Simulation summary

Within r²SCAN+rVV10, C₁₈H₁₄N₂O₅ [Cmc2₁, orthorhombic] is found to have an occupation n_2p per N atom of 3.4 and a normalized first moment of the occupied N 2p projected density of states about the VBM of -3.46 eV.